Calculated properties

| formula | symmetry | case | theory | remark | result |
|---|---|---|---|---|---|
| a single Ni adatom at an A step (with a square microfacet) of Ni(111) | - | - | RPBE | the same calculation in r2SCAN+rVV10 missed its lab check on barriers | E_a for hopping on the upper terrace 0.096 eV; energy barrier for hops parallel to the step, at its lower edge 0.413 eV; hopping barrier for interlayer transport down the step, measured from the upper-edge site 0.578 eV; Ehrlich-Schwoebel (ES) barrier, hopping mechanism, as descent saddle minus terrace saddle 0.478 eV; step-down diffusion barrier via atomic exchange, relative to the upper-edge site 0.406 eV; Ehrlich–Schwoebel barrier for exchange (step-descent saddle energy minus terrace saddle energy) 0.307 eV |
| (2×1) phase of H-covered Si(001) | - | reaction SnCl4(g) + H* → SnCl3* + HCl(g) (exchange with a surface group; the two bonds swap partners) at a surface Si atom, surface cell area 2.36 nm² | rev-vdW-DF2//r²SCAN+rVV10 | not checked against measurements; other bonds change too | reaction energy from separated reactants to separated products -0.41 eV; product-complex energy relative to the separated reactants (products adsorbed, not yet desorbed) -0.66 eV; desorption energy of the gas-phase product 0.25 eV |
| AlCu3 | Pmmn | point defect Cu_i, with b the longer of the a and b axes | RPBE + transition-state theory with r²SCAN vibrations | the same calculation in r2SCAN missed its lab check on diffusion in compounds; the barrier is too low for transition-state theory | log10 D_d ∥ a (defect diffusivity in cm²/s, T = 300 °C) -2.9 |
| monoclinic O2Zr | P21/c | point defect Si_Zr, charge 0, C1 symmetry, local vibrational mode: the highest of 3, mainly a stretch of O-Si | RPBE at r²SCAN's lattice | its lab check passed, but had no case like this; the structure may be metastable in r2SCAN | vibrational frequency in the harmonic approximation 859 cm^-1 |
| a single Mg adatom on Mg(0001) | - | - | transition-state theory on PBEsol with r²SCAN+rVV10's prefactor | the same calculation in r2SCAN+rVV10 missed its lab check on barriers; only a scale, as the barrier is under 3 kT | k_hop per path along the easiest direction (T = 25 °C) 1.3e+12 s⁻¹; k_hop per path along the easiest direction (T = 100 °C) 1.4e+12 s⁻¹; k_hop per path along the easiest direction (T = 250 °C) 1.6e+12 s⁻¹; k_hop per path along the easiest direction (T = 400 °C) 1.7e+12 s⁻¹ |
| bare Ru(0001) slab | - | surface Ru atom (bonded to 9 Ru, and to N of the adsorbate; 0.1 Å above the adsorbate-free surface's top heavy atom) beside reacted SiH2(NEt2)2 (split into C8H20N2Si (on Ru) and 2 × H (on Ru)), 0.63 nm⁻² coverage | PBEsol ΔSCF on r²SCAN+rVV10 geometries | its lab check passed, but had no case like this; other products may be lower | Ru 3d5/2 core-level binding energy relative to E_F (calibrated against one experimental peak) 279.83 eV; Ru 3d5/2 binding energy shift relative to the substrate peak -0.16 eV |
| surface-bound MoNI3 on (001)-oriented, Mo/N-terminated beta-phase Mo2N | - | - | rev-vdW-DF2 | the program warned about an electronic state; some starts fell apart, so it may be short-lived | net charge of the adsorbed species by Bader analysis -1.47 e; adsorption-induced work function change at a coverage of one adsorbate per 1.08 nm² 0.07 eV; wavenumber of the stiffest harmonic adsorbate mode 769 cm^-1 |
| bilayer of MoSSe (Se-Mo-S from the bottom) on WSe2 sliding from AbA BcB to AbA CaC stacking | - | stacking listed bottom to top, anions in uppercase, layers strained to a common in-plane lattice constant | rev-vdW-DF2 | not checked against measurements | a-axis lattice constant 3.263 angstrom; change in the vacuum-to-vacuum electric potential difference, top minus bottom 93.1 mV; 2D ferroelectric polarization (half the magnitude of the out-of-plane dipole change per area on switching) 0.412 pC/m |
| dangling bond of O3≡Si• type near the SiO2/Si0.75Ge0.25(001) interface (Si0.75Ge0.25 strained to Si) | - | 3.6 Å into the amorphous SiO2 from interface 2, total charge 0, reaction: Si-H + H′2 → Si-H′ + HH′ | RPBE + transition-state theory with a kT/h prefactor | one path at one site in one model; the same calculation in HSE06 missed its lab check | log10 of the ZPE-corrected forward rate constant in s⁻¹ at 125 °C -14.6; log10 of the ZPE-corrected forward rate constant in s⁻¹ at 400 °C -3.1; base-10 logarithm of the reverse rate constant (s⁻¹) including zero-point energy at 125 °C -21.8; base-10 logarithm of the reverse rate constant (s⁻¹) including zero-point energy at 400 °C -7.4 |
| α-quartz SiO2(0001) with 9.7 geminal silanols per nm² | - | ordered monolayer of the aminosilane C6H17NSi (O-H* + R-SiMe2(NMe2) → O-SiMe2R* + HNMe2, R = ethyl), 1.95 molecules per nm², 2 per cell | optB88-vdW on rev-vdW-DF2 geometries | not checked against measurements | per-molecule reaction energy ΔE_r (from the uncoated surface and gaseous reactant, ΔE_r < 0 favorable) -0.96 eV |
| the gas-phase reaction Al(CH3CH(CH2)CH3)Br2 → Al(CH3CH(CH2)CH3)Br + Br | - | - | a collision-limit estimate on PBE0-D3(BJ) with Lindemann falloff | not checked against measurements | upper-limit log10 k (k in s⁻¹) at 300 °C with 100 Pa of N2 as bath gas -20.8 |
| gas-phase dissociative ionization e⁻ + GaEtCl → GaEt⁺ + Cl + 2 e⁻ | - | - | PBE0-D3(BJ)//ωB97X-D3(BJ) | not checked against measurements | thermochemical threshold E_th(0 K) 10.38 eV |